We ran MACE-MPA-0 (machine-learned potential) on AlGe4Ni3Y2 (P-4m2, #115) and found that its bulk modulus B is 110 GPa.
We ran HSE06 on GeN (Pnnm, #58) (remark: doubtful: the cell may not be fully relaxed) and found that its bulk modulus B is 85 GPa.
When Li3Nb2S11 (C2/c) is calculated with PBEsol, the bulk modulus B is 12 GPa.
We ran PBEsol on Co3FeMnNi3 (C2/m, #12) and found that its bulk modulus B is 200 GPa.
We ran SevenNet-l3i5 (machine-learned potential) on CHfSiV (R3m, #160) and found that its bulk modulus B is 199 GPa.
We ran PBEsol on Au5Ru4 (I4/mmm, #139) and found that its bulk modulus B is 221 GPa.
We ran EAM (force field) on CoFe2Ni (P4/mmm, #123) (remark: doubtful: it relaxed to a cell whose proportions differ from the given one's by over 8%) and found that its bulk modulus B is 157 GPa.
When C4H8N2S2 (C2/c, #15) is calculated with r²SCAN+rVV10, the bulk modulus B is 15 GPa.
We ran PET-OMat-S (machine-learned potential) on Al3As2In3P4 (P3m1, #156) and found that its bulk modulus B is 64 GPa.
We ran PBEsol on MgCdZnTe3 (P63mc) and found that its bulk modulus B is 42 GPa.
When LaYSbP (R3m) is calculated with HISS, the bulk modulus B is 72 GPa.
We ran MACE-MPA-0 (machine-learned potential) on CaHNiP (P6_3mc, #186) and found that its bulk modulus B is 76 GPa.
We ran PET-OMat-S (machine-learned potential) on Zr3VGa2C2 (P-3m1) and found that its bulk modulus B is 124 GPa.
We ran HSE12s on AsBaPRu2 (I4mm, #107) and found that its bulk modulus B is 93 GPa.
When AsLaPd (I4_1md, #109) is calculated with BEEF-vdW, the bulk modulus B is 88 GPa.
When In2SSe (P-3m1, #164) is calculated with PET-OMAD-S+D3(BJ) (machine-learned potential), the bulk modulus B is 38 GPa.